PBE gives L12 AlFe3 a total magnetic moment per atom of 1.73 μ_B/atom. In the lab, AlFe3 (Fm-3m) shows a saturation moment per atom of 1.3 μB.

r2SCAN gives AgCuNiPt (space group Pmmm) (at the lattice parameters of PtAgCuAl) a total magnetic moment per atom of 0.18 μ_B/atom.

PBE+U predicts that C2LiO6V (space group R-3) has a total magnetic moment per atom of 0.20 μ_B/atom.

PBEsol predicts that CoFe5Ni4 (space group C2/m) has a total magnetic moment per atom of 1.70 μ_B/atom.

PBE gives In2Ni7Rb4 (space group R-3m) a total magnetic moment per atom of 0.00 μ_B/atom.

PBE gives CoN2Ta (space group P-6m2) a total magnetic moment per atom of 0.63 μ_B/atom.

r2SCAN gives Fe3CoPt4 (space group C2/m) (+1% uniaxial strain along [001]) a total magnetic moment per atom of 1.64 μ_B/atom.

WC predicts that CoCuTi2 (space group P4/mmm) (under +6.75% shear between [100] and [001]) (remark: doubtful) has a total magnetic moment per atom of 0.08 μ_B/atom.

LDA gives SnReS2Se2 (space group Cm) a total magnetic moment per atom of 0.12 μ_B/atom.

revPBE predicts that LiMnPO4 (space group P-42c) has a total magnetic moment per atom of 0.71 μ_B/atom.

PBE gives AgCrSSe (space group R3m) a total magnetic moment per atom of 0.75 μ_B/atom.

PBE predicts that Ga8Ni4Sr (space group I4/mmm) has a total magnetic moment per atom of 0.00 μ_B/atom.

PBEsol predicts that Fe4Pd2AlBi (space group R3m) has a total magnetic moment per atom of 1.27 μ_B/atom.

PBE+D3(BJ) predicts that ZrV2SSe5 (space group P3m1) (-3.6% biaxial strain in the (0001) plane, other dimensions held) has a total magnetic moment per atom of 0.15 μ_B/atom.

PBE+U gives CaNi2O8V2 (space group R-3) a total magnetic moment per atom of 0.00 μ_B/atom.

PBEsol predicts that CoFeO2 (space group P3m1) has a total magnetic moment per atom of 1.74 μ_B/atom.